Simulation summary

With DD-PBE0, we obtain for rhombohedral SrZnC<sub>2</sub>O<sub>6</sub> in R-3 (-0.75% biaxial strain in the (10-10) plane) a calculated direct gap E<sub>g</sub>,dir of 8.742 eV. Calculations on trigonal HfMoS<sub>3</sub>Te in P3m1 with rVV10 (remark: doubtful: two programs disagree under rVV10) yield a D(E) averaged from about 0.2 eV below to about 0.2 eV above E<sub>F</sub> of 0.650 states/eV per atom. With PET-OMat-S (machine-learned potential), we obtain for cooperite (platinum(II) sulfide) (-0.8% biaxial strain in the (110) plane) a frequency of the lowest Γ-point optical mode (negative values denote imaginary frequencies) of 106.4 cm-1. With vdW-DF3-opt2, we obtain for tetragonal HfTiAg in P4/nmm an E<sub>form</sub> of -0.10 eV atom⁻¹.